* MgLu$_2$S$_4$ in Pnma: DFT (r2SCAN) magnetic moment per atom 0.00 μB per atom
* Y$_5$N in R-3m: DFT (r2SCAN) magnetic moment per atom 0.10 μB per atom
* NaPd6Si4 in P-6m2: DFT (r2SCAN) magnetic moment per atom 0.00 μB per atom
* USrBa$_2$O$_6$ in R-3: DFT (r2SCAN) magnetic moment per atom 0.00 μB per atom
* BiO(CH4N2)(CH4PO3N2)(CH5PO3N2)2(OH)2 in P1: HSE06+D3 magnetic moment per atom 0.00 μB per atom
* CaY2O4 in Cmcm: DFT (r2SCAN) magnetic moment per atom 0.00 μB per atom
* HfMgNa$_2$O$_4$ in P2/m: DFT (r2SCAN) magnetic moment per atom 0.00 μB per atom
* SnMgAsP in I2$_1$2$_1$2$_1$: HSE06+D3 magnetic moment per atom 0.00 μB per atom
* InMgSc$_3$ in I4mm: r²SCAN+rVV10 magnetic moment per atom 0.20 μB per atom
* GaSrGeH in P3m1: DFT (r2SCAN) magnetic moment per atom 0.00 μB per atom
* CrSr$_2$SbO$_6$ in I4/m: r²SCAN+U magnetic moment per atom 0.00 μB per atom
* ZrMnPt6 in P4/mmm: DFT (r2SCAN) (remark: the magnetic order is undecided) magnetic moment per atom 0.62 μB per atom